First-principles data

a-InGaZnO₄ (cooling rate 3 K/ps), O atom (bonded to 2 In and 1 Ga; 2.90 Å from the defect) at interstitial H (charge -1; as H on metal; nearest metals In at 1.9 Å, Zn at 1.9 Å, Zn at 2.5 Å, In at 3.2 Å and In at 3.3 Å)
functional: r²SCAN
remark: such values missed their lab check; a learned potential made the glass; usually not the lowest form at this charge; includes a lasting rearrangement of the glass
C_Q(¹⁷O): 3.89 MHz
EFG tensor asymmetry: 0.23